First-principles data

HSE06 predicts that Mn<sub>2</sub>FePd [Pmm2, orthorhombic] (external pressure of 4 GPa) (remark: doubtful: the cells may be in different spin or electronic states, so their differences needn't come from the stated change) has an electronic density of states near the Fermi level (within about 0.2 eV) of 0.249 states/eV per atom. SevenNet-l3i5 (machine-learned potential) predicts that Ir<sub>2</sub>AuZn<sub>4</sub> [Cmmm, orthorhombic] has a shear modulus (VRH average) of 40.33 GPa, a polycrystalline Young's modulus (Hill) of 111.3 GPa, a Poisson's ratio (Hill) of 0.380, a polycrystalline longitudinal elastic wave velocity v<sub>l</sub> of 4.091 km/s, an isotropic aggregate V<sub>S</sub> of 1.798 km/s and an elastic Debye temperature θ<sub>D</sub> of 239.7 K. PBEsol gives LiTiNO [P-6m2] a c<sub>13</sub> of 67.24 GPa, a c<sub>33</sub> of 499.0 GPa, a c<sub>44</sub> of 118.5 GPa and a Poisson's ratio (Hill) of 0.326. HSE06 gives CsRbNaP [P6<sub>3</sub>mc, hexagonal] a heat of formation of -0.24 eV per atom. LDA gives Ga<sub>4</sub>AlN<sub>2</sub>As<sub>3</sub> [R3m, rhombohedral] an electronic density of states near the Fermi level (within about 0.2 eV) of 0.114 states/eV per atom. HISS predicts that LaPdSiN [P4/nmm] has a theoretical band gap of 0.00 eV. DD-RSH-CAM predicts that CaCdOS [P6<sub>3</sub>mc, hexagonal] has a theoretical minimum direct energy gap of 3.608 eV. HSE06 predicts that V<sub>2</sub>CuGa [P4/mmm, tetragonal] (remark: without LO-TO splitting) has a highest Γ-point phonon frequency of 298 1/cm. PBEsol gives GaAl<sub>2</sub>BN<sub>4</sub> [P3m1, trigonal] a m<sub>h</sub>* (harmonic average over directions) of 0.770 m₀, a shear modulus (VRH average) of 92.51 GPa, a polycrystalline Young's modulus (Hill) of 243.1 GPa, a c<sub>11</sub> of 325.0 GPa and a c<sub>12</sub> of 197.2 GPa. PBEsol gives ordered Mg<sub>0.25</sub>Cd<sub>0.75</sub>Te [Amm2, orthorhombic] (remark: doubtful) a mean high-frequency relative permittivity of 7.895 and a directionally averaged long-wavelength refractive index of 2.810. r2SCAN+D4 predicts that ordered KBr<sub>0.5</sub>Cl<sub>0.5</sub> [P-6m2, hexagonal] has a mean high-frequency relative permittivity of 2.044, a directionally averaged long-wavelength refractive index of 1.430 and a birefringence Δn (n<sub>e</sub> − n<sub>o</sub>) of 0.032. PET-OMAD-S (machine-learned potential) gives ordered Ga<sub>0.6</sub>Al<sub>0.4</sub>Bi [I-4m2, tetragonal] a heat of formation of 0.08 eV per atom.